| Formula | Space group | Case | Theory | Remark | Result |
|---|---|---|---|---|---|
| c-[CCH(O)CH2CH2CCHCH2CH]* → CCHCH2CHCCH2CH2CHO* on Ru(0001) | - | - | r2SCAN+rVV10//rev-vdW-DF2 | the same calculation in rev-vdW-DF2 missed its lab check | energy barrier for the surface reaction from the adsorbed initial state 0.42 eV |
| amorphous InGaZnO4 with 6.9 OH per nm² | - | reaction O-Ta(NMe2)4* + H2O → O-Ta(NMe2)3(OH)* + HNMe2 (co-reactant's ligand exchange; following O-H* + Ta(NMe2)5 → O-Ta(NMe2)4* + HNMe2; the grafted Ta is bonded to two O of the surface), 1.16 nm² cell | rev-vdW-DF2//r2SCAN+rVV10 | r2SCAN+rVV10 missed its lab check on barriers; a higher saddle may lie on the way; a lower path may exist; one patch of a glass that a learned potential made; the barrier may be largely the molecule's release from another site | ΔE‡ (from the adsorbed state) 1.31 eV; transition-state energy relative to the separated reactants 0.55 eV; activation energy of the reverse reaction starting from the adsorbed products 1.41 eV |
| In replacing Al at the 180° (11-20) DW in wurtzite-phase AlN | - | (11-20) armchair IDB, defect in the 0 charge state, 107 Å² of wall per defect, wall constrained to stay flat while moving | r2SCAN on r2SCAN+rVV10 geometries | not checked against measurements | activation energy for the domain wall to step through the defect (easier direction) 2.015 eV; energy barrier for the domain wall to step through the defect in the harder direction 2.015 eV; overall DW propagation barrier across the defect site (easier direction) 2.267 eV; largest overall uphill energy for the domain wall to get past the defect, harder of the two directions 2.267 eV; pristine-wall migration barrier for the same area of wall 2.048 eV |
| hexagonal GaN | - | pair made of P on the N site and H in an interstitial position, most stable geometry for each charge state | HSE06 | not checked against measurements | variation in defect formation energy with Fermi level at the top of the valence band, charge state +1, isotropic volume change of -1.5% 385 meV; variation in defect formation energy with Fermi level at the top of the valence band, charge state +1, isotropic volume change of +1.5% -377 meV; ΔE_form (-2% biaxial strain, (001) plane, q = +1, E_F at VBM) 785 meV; ΔE_form (+2% biaxial strain, (001) plane, q = +1, E_F at VBM) -605 meV; formation energy at -1% strain under [100] uniaxial stress relative to the unstrained crystal, charge state +1, energetically most favourable orientation, Fermi level at the valence band maximum 166 meV; formation energy at +1% strain under [100] uniaxial stress relative to the unstrained crystal, charge state +1, energetically most favourable orientation, Fermi level at the valence band maximum -96 meV |
| one oxygen atom introduced into the amorphous W2C structure | - | in one cell, at the most stable site, with nearby atoms W 2.12, W 2.17, W 2.18, W 2.18, W 2.23 Å away | r2SCAN | a learned potential made the glass | Bader charge on O -1.26 e; rough estimate of the partial volume of oxygen 4.7 Å³; max. displacement u_max of the host atoms (reached by W) 0.21 Å |
| gas-phase ion-pair formation e⁻ + Mg(tBu)Cl → Mg(tBu)⁺ + Cl⁻ + e⁻ | - | - | r2SCAN-D4//ωB97X-D3(BJ) | not checked against measurements | thermochemical threshold E_th(0 K) 7.44 eV |
| bare NiSi (010) substrate (Pnma axes, b < a, c) | - | F atom (bonded to Si of the surface) of reacted hexafluorobutadiene (split into C4F5 (on Ni and Si) and F (on Si)), coverage = 0.89/nm2 | r2SCAN+rVV10 | the thin slab distorts; the surface is metastable, as it has a lower form; other products may be lower | adsorbate–surface F–Si bond length 1.61 Å; z coordinate relative to the highest non-hydrogen atom of the slab without adsorbate 1.5 Å |
| V_O in a-In-Ga-Zn-O (In:Ga:Zn = 1:1:4) | - | structure 4, 156 atoms per cell | HISS + transition-state theory with r2SCAN prefactors | a learned potential made the glass; not checked against measurements | log10(D [cm²/s]) (q = +2, T = 100 °C) -25.0; log10(D [cm²/s]) (q = +2, T = 200 °C) -19.8; log10(D [cm²/s]) (q = +2, T = 300 °C) -16.4; log10(D [cm²/s]) (q = +2, T = 400 °C) -14.0 |
| a free-standing (011) film of 8 cation layers cut from polar orthorhombic (Pca21) HfO2 | - | polar axis c, with 3 H2O taken up on each face per 37 Å² cell | one-shot HSE06 on r2SCAN+rVV10 orbitals and geometries | not checked against measurements | relative energy of the parent bulk polymorph, referenced to bulk monoclinic P21/c 71.9 meV per cation |
| cubic Y2O3 | - | W in an interstitial position | r2SCAN | - | d_min(W–O), q = 0 2.28 Å |
| Si(100)-(2×1):Br with one Br per dimer Si atom | - | recoil ejection of Br from the surface, outward normal impulse on an outermost bromine atom bound to 1 surface silicon atom, 1.18 nm² simulation cell at 0 K | RPBE on r2SCAN geometries | the same calculation in r2SCAN missed its lab check on differences between elements' cohesive energies | single-point removal energy of neutral Br with no geometry optimization 3.10 eV |
| a free-standing (111) film of 5 cation layers cut from polar orthorhombic (Pca21) ZrO2 | - | polar axis c, with 1 HCl taken up on each face per 46 Å² cell | r2SCAN+rVV10 | not checked against measurements; it may have no barrier to the lower form; only metastable | average bond length d_avg of Cl coordinated to 3 metal atoms at the surface with positive polarization charge 2.80 Å; mean Bader partial charge on chlorine atoms bridging 3 cations at the face toward which the polarization points -0.74 e; average bond length d_avg of O coordinated to 2 metal atoms at the surface with positive polarization charge 2.02 Å; mean Bader partial charge on oxygen atoms bridging 2 cations at the face toward which the polarization points -1.27 e; average bond length d_avg of O coordinated to 3 metal atoms at the surface with positive polarization charge 2.14 Å; mean Bader partial charge on oxygen atoms bridging 3 cations at the face toward which the polarization points -1.33 e |
| C at the Σ3 (111)[1-10] symmetric tilt grain boundary in bcc Nb | - | one solute atom per 0.76 nm² | PBEsol | the same calculation in r2SCAN missed its lab check; a lower structure of the clean boundary exists | E_seg at the most stable segregation site, relative to an interstitial site in bulk Nb (negative if bound) -0.57 eV |
| amorphous indium gallium oxide with an atomic In:Ga ratio of 3:1 | - | O atom (bonded to 2 In and 1 Ga; to 3 In and 1 Ga without the defect; 2.42 Å from the defect) at an O vacancy holding one H (charge +1; as H on metal; the missing O was bonded to 4 In; nearest metals In at 2.1 Å, In at 2.2 Å, In at 2.3 Å, In at 3.0 Å and Ga at 3.3 Å) | r2SCAN | such values missed their lab check; a learned potential made the glass | C_Q(¹⁷O) 4.25 MHz; EFG asymmetry parameter η 0.22 |
| CHC(C)CHCHC* → CHCHC* + CHCC* on Si-terminated NiSi2(111) | - | - | harmonic transition-state theory on RPBE//rev-vdW-DF2 | the surface itself rearranges | log₁₀ of the forward rate constant k_f (s⁻¹) at 200 °C 2.0; log₁₀ of the forward rate constant k_f (s⁻¹) at 300 °C 3.9; log₁₀ of the forward rate constant k_f (s⁻¹) at 400 °C 5.3; base-10 logarithm of the per-site reverse rate constant in s⁻¹ at 300 °C and unit coverages 5.9 |
| Ir(EtCp)(cod) adsorbed on Ir(111) precovered with 7.4 O per nm² | - | 1.61 nm² cell, cod: 1,5-cyclooctadiene | RPBE//rev-vdW-DF2 | the same calculation in rev-vdW-DF2 missed its lab check on clean surfaces; includes a transfer of charge that depends on the cell, and is probably overstated | binding energy to the surface (negative if bound) 0.29 eV |
| amorphous Al2O3 with a surface OH density of 7.2 nm⁻² | - | C atom (bonded to 2 H and 2 C; C-C 1.52 to 1.53 Å) of intact adsorbed butanal, coverage = 0.90/nm2 | r2SCAN ΔSCF on r2SCAN+rVV10 geometries | not checked against measurements; one small patch, and a learned potential made the glass; the surface is metastable, as it has a lower form | core-level C 1s binding-energy shift (relative to C bonded to 2 H and 2 C in gaseous butanal, 1.52 and 1.52 Å from its heavy neighbours) 0.24 eV; initial-state part of the C 1s shift (relative to C bonded to 2 H and 2 C in gaseous butanal, 1.52 and 1.52 Å from its heavy neighbours) 0.97 eV; final-state (screening) part of the C 1s shift (relative to C bonded to 2 H and 2 C in gaseous butanal, 1.52 and 1.52 Å from its heavy neighbours) -0.73 eV |
| hydroxyl-terminated hexagonal La2O3(0001) with a surface OH density of 10.0 nm⁻² | - | reaction O-H* + AlCl3 → O-AlCl2* + HCl (first ligand exchange), A = 1.20 nm² per surface cell | r2SCAN+rVV10 | - | ΔE_ZPE of adsorption, prior to reaction 0.07 eV; zero-point vibrational energy (ZPVE) correction to the reaction energy between separated reactants and separated products -0.08 eV |
| Lu2Au | Pnma | r2SCAN structure, axes b < a < c | HSE06 | - | average Fermi velocity 4.20 ×10⁵ m/s |
| Ti-doped antipolar orthorhombic Pbca Hf0.5Zr0.5O2 with 37.5% of the cation sites occupied by Ti | - | stress-free, Ti12Hf10Zr10O64 SQS supercell, one configuration | r2SCAN+rVV10 | - | O effective coordination number 3.3; d_mean(O), bond length 2.081 Å |
| product-side complex in the gas-phase protolytic ligand exchange IrCl(CO)3 + CH3OH → Ir(CH3O)(CO)3 + HCl | - | multiplicity: singlet | ωB97X-D3(BJ) | - | d(Ir–Cl) for the bond broken by the reaction 3.50 Å; Ir-Cl Mayer bond order (bond broken by the reaction) 0.05; d(H–O) for the bond broken by the reaction 1.05 Å; H-O Mayer bond order (bond broken by the reaction) 0.69; Ir-O bond distance (bond that forms during the reaction) 2.08 Å; Mayer bond index of the Ir-O bond that the reaction creates 0.43 |
| amorphous SiBCN with 8% H (modelled as Si28B24N54C8H10) | - | reaction Si-C + NH3 → Si-NH2 + H-C of one molecule with one Si-C bond, at one 1.93 Å bond picked for a low transition state, with the attacked Si bonded to 3 N and 1 C, and the leaving C to 2 B and 2 Si at angles of 95°, 112° and 129° to the bond | r2SCAN+rVV10 | barely checked against measurements; the glass is a bond-switching model; this glass's gap and easiest reactions may be those of defects; probably about 0.2 eV too low, to judge by coupled cluster on molecules | energy of the transition state with respect to the separated reactants (free molecule and glass) 0.40 eV; activation energy E_a from the lowest-energy pre-reaction state at the bond 1.22 eV |
| PtSn4-type IrSn4 | - | r2SCAN cell and atomic positions, with b > a > c | PBEsol | - | ballistic-limit conductance per cross-sectional area, current crossing the (001) plane 0.388 ×10¹⁵ S/m²; ballistic-limit conductance per cross-sectional area, current crossing the (100) plane 0.403 ×10¹⁵ S/m²; ballistic-limit conductance per cross-sectional area, current crossing the (010) plane 0.338 ×10¹⁵ S/m²; ballistic-limit conductance per cross-sectional area, current crossing the (110) plane 0.407 ×10¹⁵ S/m²; ballistic-limit conductance per cross-sectional area, current crossing the (101) plane 0.414 ×10¹⁵ S/m²; ballistic-limit conductance per cross-sectional area, current crossing the (011) plane 0.399 ×10¹⁵ S/m² |
| OH-terminated amorphous SiO2 (4.1 OH nm⁻²) | - | reaction O-H* + Hf(MeCp)2Me(OMe) → O-Hf(MeCp)2(OMe)* + CH4 (Hf(MeCp)2Me(OMe) = methoxo(methyl)bis(methylcyclopentadienyl)hafnium) at a full inhibitor layer of bis(dimethylamino)dimethylsilane (bound by SiMe2(NMe2)2 + H* → SiC4H12N* + C2H7N; 2.1 per nm²), 1.45 nm² supercell, gas pressure 10 Pa | transition-state theory on HSE06-D3(BJ)//r2SCAN+rVV10 | not checked against measurements; one patch of a glass that a learned potential made; the slab has a lower form; with estimated vibrations | log10 of the site-normalised net rate (s⁻¹) at 150 °C, parallel reactions not considered -10.1; log10 of the site-normalised net rate (s⁻¹) at 250 °C, parallel reactions not considered -8.6; log10 of the site-normalised net rate (s⁻¹) at 350 °C, parallel reactions not considered -7.6 |